DFT results

zinc-blende SiGe (-0.8% (001) biaxial strain) was studied in GFN1-xTB (tight binding), where its lowest optical phonon at the zone centre (negative if imaginary) equals 337.1 cm⁻¹.